| Compound | System | Method | Remark | Shortest adsorbate-surface Cu-Cu bond length [Å] | Shortest interfacial Cu–Al bond, adsorbate Cu to surface Al [Å] | Intramolecular Cu–I bond length of the adsorbed species [Å] |
|---|---|---|---|---|---|---|
| CuI adsorbed on Al-terminated θ-CuAl2(001) precovered with 3.4 CH3CH(CH2)CH3 per nm² | 1.46 nm² cell | rev-vdW-DF2 | the surface itself rearranges | 2.35 | 2.54 | 2.44 |